Calculated properties

The Al–Ti complex (AlSi–TiHf) in zircon-type hafnium silicate (charge 0, spin 1/2, about Cs symmetry, nucleus: O with 1 Al at 1.83 Å, 1 Ti at 2.12 Å and 1 Hf at 2.41 Å, with the most spin) was studied in HSE06, where its a_iso(¹⁷O) equals -50.9 MHz, its anisotropic ¹⁷O hyperfine coupling constant b (A∥ = a + 2b) equals -128 MHz, its electric quadrupole interaction constant eQV_zz/h of O-17 equals -14.5 MHz, its η_EFG equals 0.32, its net unpaired spin inside the atomic Voronoi polyhedron equals 0.874 electrons and its s-projected spin magnetization within the atom's PAW sphere equals 0.013 electrons.
gaseous Ni(OH)(iPr-amd)⁺ (cation of: (N,N'-diisopropylacetamidinato)(hydroxo)nickel) was studied in ωB97M-V//ωB97X-D3(BJ) (remark: a ground state's spin is unsure), where its spin multiplicity of the ground state equals 4.
Within rev-vdW-DF2, an ordered monolayer of the phosphonic acid C12H11O3P (R-PO(OH)2 → RPO3H* + H*, R = biphenyl-4-yl, H* on a surface anion) on clean (10-10) facet of GaN (Γ = 3.04 molecules nm⁻², 1/cell) (remark: not checked against measurements; protons moved, so the layer isn't quite the equation's product) is found to have a reaction energy per molecule relative to the uncoated surface and gas-phase molecules (negative = favorable) of -5.70 eV and a monolayer formation energy per unit area from the uncoated surface and the gas (negative if favourable) of -17.3 eV/nm².
Within HISS, the Si–H complex (Si_Al–H_i) in sapphire (alumina) (μ_tot(q = +2) = 0 μB, μ_tot(q = +1) = 1 μB) (remark: it has rearranged away from the named sites; one charge is never the lowest (negative U); the pair isn't bound at some charges; such values missed their lab check) is found to have a relaxation energy in charge state +2, from the equilibrium geometry of charge state +1 of 4.76 eV.
The etch step F2(g) → F (on a further Si) + F (on the site's own Si), with the surface's Si-Si (the named bond) and Si-Si parted, and Si-H formed (the first reaction of F2 near the Si-Si back bond of (*Si)2SiF2; once the site has reacted with 1 HF) on Si(111) with one H bonded to every outermost Si atom (1.15 nm² surface cell) was studied in HSE06-D3(BJ)//r2SCAN+rVV10 (remark: not checked against measurements), where its E_ads before reaction (negative = bound) equals -0.04 eV and its reaction energy referenced to the separated reactants equals -5.85 eV.
P trapped at a vacancy of O in IrO2 [P42/mnm] (P next to 3 Ir and 1 O) was studied in r²SCAN, where its QTAIM atomic charge q(P) equals 0.77 e and its P Bader volume equals 12.3 Å³.
The reaction Ge-O + NH3 → Ge-NH2 + H-O of one molecule with one Ge-O bond in amorphous GeO2 (at one 1.77 Å bond picked as typical, with the attacked Ge bonded to 4 O, and the leaving O to 2 Ge at an angle of 113° to the bond, in the product) was studied in r2SCAN+rVV10 (remark: a learned potential made the glass; other bonds change too; the attacked bond doesn't fully break), where its r(Ge_attacked–O_leaving) equals 1.87 Å, its d(Ge–N) between the attacked atom and the N from the molecule equals 2.00 Å, its interatomic distance between the reacting molecule's N and the migrating H equals 2.51 Å and its internuclear distance r from the migrating H to the leaving-group O equals 1.07 Å.
the reaction HCO* → CH* + O* on Si/Ti-terminated Ti5Si3(0001) was studied in harmonic transition-state theory on RPBE//rev-vdW-DF2 (remark: the program warned about an electronic state; an adsorbed atom has sunk below the surface), where its 300 °C reverse rate constant per site at unit coverages, log10(k/s⁻¹) equals -10.0.
O_i near the a-HfO2/a-InGaZnO4 interface (z = 5.5 Å into a-HfO2 (z = 0 at interface 2), bonding neighbors: q = +2, 2 Hf + 1 O, and q = -2, 3 Hf) was studied in HSE06 (remark: one site in one model; the defect moves or rebonds away from this site), where its integrated spin density in charge state 0 equals 0.00 μ_B, its closest-neighbor bond length of the O atom, to Hf, charge state 0 equals 2.061 Å and its atomic charge of O in the intrinsic atomic orbital basis, charge state 0 equals -0.75 e.
Within r2SCAN on r2SCAN+rVV10 geometries, intact adsorbed Co(CO)3(NO) on bare (110)-oriented molybdenum surface (coverage = 0.89/nm2) is found to have a post-adsorption work function φ of 5.20 eV.
Within binary-encounter-Bethe (BEB) theory on Hartree-Fock orbitals with an ωB97M-V threshold, gaseous ZnCl(OMe) (name: chloro(methoxo)zinc) (remark: this method missed its lab check) is found to have a peak electron-impact total ionization cross section (TICS) of 9.99 Å².
Within HSE06 on r2SCAN geometries, a Zn atom (bonded to 3 O; 3.77 Å from the defect) at an O vacancy (charge +2; the missing O was bonded to 4 Zn; nearest metals Zn at 2.1 Å, Zn at 2.4 Å, Zn at 2.6 Å, Zn at 3.0 Å and Ga at 3.2 Å) in amorphous gallium zinc oxide with an atomic Ga:Zn ratio of 1:5 (remark: such values missed their lab check; a learned potential made the glass; includes a lasting rearrangement of the glass) is found to have a ⁶⁷Zn quadrupole coupling constant (C_Q) of 54.7 MHz.
the Hf(OH)3-NHHf(OH)3 + HF reaction in water (Hf–N cleavage, cluster model of an oxidized Hf nitride surface) (3 extra explicit H2O, [etchant] = 1 M, incoming ligand coordinates to the metal first) was studied in ωB97M-V/C-PCM//B3LYP-D4 (remark: this method missed its lab check; the change with temperature is unreliable; the metal has fewer neighbors than in many solids, so may react far more easily than its film; the metal may hold too few waters; ωB97M-V's barriers on metals are below measured ones; forms with a further bridge, which can be much lower, were left out), where its lg(k/s⁻¹) per bond from Eyring theory at 80 °C and c(etchant) = 1 mol/L equals 0.5.
A Ga atom (bonded to 5 O and 1 H; to 5 O without the defect; 1.87 Å from the defect) at interstitial H (charge -1; as H on metal; nearest metals Ga at 1.7 Å, Ga at 1.9 Å, In at 3.3 Å, Ga at 3.4 Å and Ga at 3.4 Å) in amorphous indium gallium oxide with an atomic In:Ga ratio of 1:2 was studied in r²SCAN (remark: not checked against measurements; a learned potential made the glass; usually not the lowest form at this charge; without the cell's charged background, about 0.2 eV higher per unit of positive charge; with the core hole its sign may differ), where its Ga 1s BE shift (initial state only) vs. mean Ga BE of the defect-free film equals -0.44 eV and its defect-induced initial-state shift in the Ga 1s binding energy of the same atom equals -0.18 eV.
the reaction SiH3N(CH3)2* → N(CH3)2* + SiH3* on Si-terminated NbSi2(10-12) precovered with 13.7 Si per nm² (1.53 nm² cell) was studied in harmonic transition-state theory on rev-vdW-DF2 (remark: this method missed its lab check on clean surfaces' barriers; the surface itself rearranges; the layer has a lower arrangement that the search missed), where its log10 of the forward rate constant in s⁻¹ at 200 °C equals 6.9, its log10 of the forward rate constant in s⁻¹ at 300 °C equals 7.8 and its log10 of the forward rate constant in s⁻¹ at 400 °C equals 8.5.
Within PBEsol, zirconia [P42/nmc, tetragonal] (tetragonal phase, pulled along [100] with every other stress component zero) (remark: past the first instability in r2SCAN) is found to have a true stress in tension at 32.5% strain of 27.2 GPa, a true stress in tension at 35% strain of 27.2 GPa, a true stress in tension at 37.5% strain of 26.9 GPa and a true stress in tension at 40% strain of 26.5 GPa.
C on B's site next to Si on B's site in BN [F-43m] (charge +1, spin 1/2, about Cs symmetry, nucleus: C with 3 N at 1.45 Å, part of the defect and with the most spin) was studied in DD-PBE0 on HSE06 geometries (remark: this charge is never the stable one), where its ¹³C isotropic hyperfine parameter a_iso equals 181 MHz, its b(¹³C) (where A∥ = a + 2b) equals 79.4 MHz and its net unpaired spin inside the atomic Voronoi polyhedron equals 0.610 electrons.
Within r2SCAN+rVV10, the reaction SiHCl2* → SiHCl* + Cl* (decomposition of an adsorbed fragment; the group's Cl moves to a surface Ge atom that is bonded to its site, and its Si atom bonds to a surface Ge atom that is bonded to its site) at neighbouring atoms of two dimers in one row (Ge-SiHCl2 and Ge-H) on otherwise adsorbate-free Ge(001)-(2×1) (2.56 nm² surface cell) (remark: the reference surface relaxed to a lower form) is found to have a R(Cl-Ge) in the transition-state geometry, new bond of 2.37 Å, a R(Si-Ge) in the transition-state geometry, new bond of 2.58 Å, a TS bond length of the Si–Cl bond that is cleaved of 2.48 Å and a minimum possible magnitude of the imaginary frequency at the saddle point of 92 1/cm.
The band of the bend of NH bonded to two Si (mixed with the torsion of OH bonded to Si; the lower in wavenumber of 2 such; 2 modes per cell) at the reacting site before the step O-H* + HfCl4 → O-HfCl3* + HCl on β-Si3N4(0001) with 6.0 OH and 6.0 NH per nm² (1.5 nm² cell) was studied in r2SCAN+rVV10 (remark: such values missed their lab check in r2SCAN+rVV10), where its harmonic vibrational frequency (intensity-weighted average) equals 815 1/cm and its harmonic frequency with H replaced by D equals 619 1/cm.
Within binary-encounter-Bethe (BEB) theory on G0W0 levels//ωB97X-D3(BJ), gaseous Cr(PF3)3 (name: tris(trifluorophosphine)chromium) (remark: not checked against measurements; a ground state's spin is unsure) is found to have a Maxwellian-averaged ionization rate coefficient at an electron temperature of 2 eV of 7.8e-16 m³/s, a Maxwellian-averaged ionization rate coefficient at an electron temperature of 3 eV of 4.3e-15 m³/s, a Maxwellian-averaged ionization rate coefficient at an electron temperature of 5 eV of 2.3e-14 m³/s and a Maxwellian-averaged ionization rate coefficient at an electron temperature of 10 eV of 1.2e-13 m³/s.
a lone Mn adatom at a square-microfaceted A step on Pd(111) was studied in PBEsol (remark: the same calculation in r2SCAN+rVV10 missed its lab check on metal adatoms), where its atomic adsorption energy at the ascending step edge, relative to the free atom (negative if bound) equals -4.908 eV.
Within r2SCAN on r2SCAN+rVV10 geometries, the reaction Zn-O + CH3OH → Zn-OCH3 + H-O of one molecule with one Zn-O bond in amorphous InGaZnO4 (lowest found in a search over such bonds) (remark: barely checked against measurements; a learned potential made the glass; probably about 0.2 eV too low, to judge by coupled cluster on molecules; the search is unsure in glasses with a metal; the molecule may have easier ways to react; a higher saddle may lie on the way) is found to have a ΔE‡ (relative to the separated gas molecule and glass) of 1.33 eV.
a regular Si-O bond near the interface of HfSiO4 on Si(001) (0.1 Å into the Si from interface 1, the upper (001) face of Si against HfSiO4, total charge 0, reaction: among the atoms of Si-O + H2O, a step that breaks O-H and forms Si-O and O-H) was studied in HSE06 + transition-state theory with a kT/h prefactor (remark: one path at one site in one model; a more direct path may be much lower; not checked against measurements), where its lg(kf/s⁻¹), ZPE-corrected, at 125 °C equals -7.5, its lg(kf/s⁻¹), ZPE-corrected, at 400 °C equals 1.1, its decadic logarithm of the ZPVE-corrected rate constant of the reverse reaction in s⁻¹ at 125 °C equals 7.0 and its decadic logarithm of the ZPVE-corrected rate constant of the reverse reaction in s⁻¹ at 400 °C equals 9.7.
Within r2SCAN molecular dynamics, the recoil ejection of Si(NH2) from the surface of amorphous Si2N2O with 1.7 NH2, 3.4 OH and 3.4 NH per nm² (21.56 eV kick of the Si(NH2) group as a whole away from the surface along its normal, attached through 2 Si-O and 1 Si-N bonds, Si 2.33 Å below the topmost atom, 1.18 nm² cell at 0 K, one trajectory) (remark: a learned potential made the glass) is found to have a ΔE_pot at 65.23 fs of 15.81 eV, a ΔE_pot at 80.94 fs of 16.49 eV and a ΔE_pot at 97.44 fs of 14.62 eV.